When monoclinic cadmium uranium bromide (CdUBr<sub>6</sub>) in C2/m is calculated with r²SCAN+rVV10, the effective density of valence states at 300 K is 3.1e+20 per cm³, the distance to the next valence band of its spin is 0.03 eV and the distance to the valence top of the other spin is 1.26 eV.

We ran r²SCAN+U on triclinic CrV<sub>5</sub>(PO<sub>4</sub>)<sub>6</sub> in P1 and found that its effective density of valence states at 300 K is 1e+21 per cm³, its distance to the next valence band of its spin is 0.06 eV and its distance to the valence top of the other spin is 0.06 eV.

When tetragonal barium neptunium oxide (Ba<sub>2</sub>NpO<sub>4</sub>) in I4/mmm is calculated with r2SCAN, the effective density of valence states at 300 K is 1.1e+20 per cm³, the distance to the next valence band of its spin is 0.02 eV and the distance to the valence top of the other spin is 2.64 eV.

When BaMgNiF7 in P21/c is calculated with r²SCAN+U, the effective density of valence states at 300 K is 6.9e+20 per cm³, the distance to the next valence band of its spin is 0.00 eV and the distance to the valence top of the other spin is 0.35 eV.

When rhombohedral chromium neptunium fluoride (CrNpF<sub>6</sub>) in R-3 is calculated with r²SCAN+U, the effective density of valence states at 300 K is 2.5e+21 per cm³ and the distance to the next valence band of its spin is 0.13 eV.

We ran r2SCAN on rhombohedral PbTa<sub>3</sub>(PO<sub>4</sub>)<sub>6</sub> in R3 and found that its effective density of valence states at 300 K is 4.9e+20 per cm³, its distance to the next valence band of its spin is 1.90 eV and its distance to the valence top of the other spin is 1.86 eV.

We ran r²SCAN+rVV10 on triclinic C<sub>4</sub>H<sub>14</sub>F<sub>2</sub>N<sub>2</sub>O<sub>10</sub>P<sub>2</sub>U<sub>2</sub> in P-1 and found that its effective density of valence states at 300 K is 1.1e+21 per cm³ and its distance to the next valence band is 0.00 eV.

We ran r2SCAN on Pu(SeO3)2 in P21/c and found that its effective density of valence states at 300 K is 5.3e+20 per cm³, its distance to the next valence band of its spin is 0.00 eV and its distance to the valence top of the other spin is 0.43 eV.

When orthorhombic lithium chromium fluoride (Li<sub>5</sub>CrF<sub>8</sub>) in Cmmm is calculated with r²SCAN+U, the effective density of valence states at 300 K is 2.3e+21 per cm³, the distance to the next valence band of its spin is 0.04 eV and the distance to the valence top of the other spin is 2.13 eV.

We ran r2SCAN on rhombohedral PbNp(PO<sub>4</sub>)<sub>2</sub> in R-3 and found that its effective density of valence states at 300 K is 1.6e+21 per cm³, its distance to the next valence band of its spin is 0.00 eV and its distance to the valence top of the other spin is 1.22 eV.

We ran r²SCAN+U on orthorhombic ZnV<sub>2</sub>O(PO<sub>4</sub>)<sub>2</sub> in Pnma and found that its effective density of valence states at 300 K is 1e+20 per cm³, its distance to the next valence band of its spin is 0.00 eV and its distance to the valence top of the other spin is 2.06 eV.

We ran r²SCAN+U on triclinic CoTa<sub>3</sub>(PO<sub>4</sub>)<sub>6</sub> in P1 and found that its effective density of valence states at 300 K is 1.4e+21 per cm³, its distance to the next valence band of its spin is 0.00 eV and its distance to the valence top of the other spin is 0.01 eV.

When monoclinic Eu<sub>3</sub>(BO<sub>3</sub>)<sub>2</sub>F<sub>3</sub> in C2/c is calculated with r2SCAN, the effective density of valence states at 300 K is 1.5e+21 per cm³, the distance to the next valence band of its spin is 0.00 eV and the distance to the valence top of the other spin is 0.36 eV.

We ran r2SCAN on triclinic strontium copper fluoride (Sr<sub>2</sub>CuF<sub>8</sub>) in P-1 and found that its effective density of valence states at 300 K is 5.1e+20 per cm³, its distance to the next valence band of its spin is 0.17 eV and its distance to the valence top of the other spin is 0.10 eV.

We ran r²SCAN+rVV10 on C22H24CuN4O4 in P-1 and found that its effective density of valence states at 300 K is 7.3e+20 per cm³, its distance to the next valence band of its spin is 0.54 eV and its distance to the valence top of the other spin is 0.48 eV.

When monoclinic KNiFe(PO<sub>4</sub>)<sub>2</sub> in P2<sub>1</sub>/c is calculated with r²SCAN+U, the effective density of valence states at 300 K is 2.4e+20 per cm³, the distance to the next valence band of its spin is 0.00 eV and the distance to the valence top of the other spin is 0.09 eV.

We ran r²SCAN+U on Li2ZnCoF6 in R3 and found that its effective density of valence states at 300 K is 2.3e+21 per cm³, its distance to the next valence band of its spin is 0.00 eV and its distance to the valence top of the other spin is 0.69 eV.

We ran r2SCAN on cubic Cs<sub>4</sub>(O<sub>2</sub>)<sub>6</sub>Br in Im-3 and found that its effective density of valence states at 300 K is 1.2e+20 per cm³, its distance to the next valence band of its spin is 0.00 eV and its distance to the valence top of the other spin is 0.43 eV.

When monoclinic cesium thorium plutonium oxide (Cs<sub>2</sub>ThPu<sub>3</sub>O<sub>12</sub>) in C2/m is calculated with r2SCAN, the effective density of valence states at 300 K is 7.1e+20 per cm³, the distance to the next valence band of its spin is 0.30 eV and the distance to the valence top of the other spin is 0.94 eV.

We ran r²SCAN+U on trigonal FeCmTeO<sub>6</sub> in P-31c and found that its effective density of valence states at 300 K is 2.1e+20 per cm³, its distance to the next valence band of its spin is 0.02 eV and its distance to the valence top of the other spin is 0.19 eV.

We ran r²SCAN+U on trigonal KFeTeO<sub>6</sub> in P312 and found that its effective density of valence states at 300 K is 1.5e+21 per cm³, its distance to the next valence band of its spin is 0.02 eV and its distance to the valence top of the other spin is 0.06 eV.

When monoclinic sodium lithium plutonium oxide (Na<sub>3</sub>Li<sub>2</sub>PuO<sub>6</sub>) in C2/m is calculated with r2SCAN, the effective density of valence states at 300 K is 3e+20 per cm³, the distance to the next valence band of its spin is 0.07 eV and the distance to the valence top of the other spin is 0.12 eV.

When cubic potassium vanadium bromide (K<sub>6</sub>VBr<sub>8</sub>) in Fm-3m is calculated with r²SCAN+U+rVV10, the effective density of valence states at 300 K is 1.7e+21 per cm³, the distance to the next valence band of its spin is 0.00 eV and the distance to the valence top of the other spin is 1.74 eV.

When triclinic KMn(HSO<sub>4</sub>)(SO<sub>4</sub>)·2H<sub>2</sub>O in P1 is calculated with r²SCAN+U, the effective density of valence states at 300 K is 7.4e+20 per cm³, the distance to the next valence band of its spin is 0.01 eV and the distance to the valence top of the other spin is 1.25 eV.